Calculated properties

a free-standing (101) film of 8 cation layers cut from polar orthorhombic (Pca21) HfO2, polar axis c, with 1 × (O added as a peroxide) on each face per 36 Å² cell by HSE06 on r²SCAN+rVV10 geometries (remark: not checked against measurements; it may have no barrier to the lower form; only metastable; the k-mesh can miss a band edge) => Eea relative to the bulk conduction-band edge (positively polarised face) 0.76 eV